tetragonal scheelite BVO by MACE-MPA-0 (machine-learned potential) → lowest zone-centre optic mode frequency (negative when imaginary) 60.47 cm-1
trigonal TiVBr6 (space group P-31m) by rVV10 → net magnetic moment μ 0.00 μB/atom
rhombohedral Sc2SnSe (space group R-3m), with the lattice vectors of Sc2GeSe by DFT-PBEsol → mean density of states in a window of roughly ±0.2 eV centred on E_F 0.451 states/eV per atom, avg. Fermi velocity v_F 3.729 10⁵ m/s
hexagonal BaPdO3 (space group P63mc), +2.4% uniaxial deformation along [11-20] by PET-OMat-S (machine-learned potential) → ΔE vs. the undeformed cell 2.445 meV per atom, uniaxial stress (tension positive) 2.010 GPa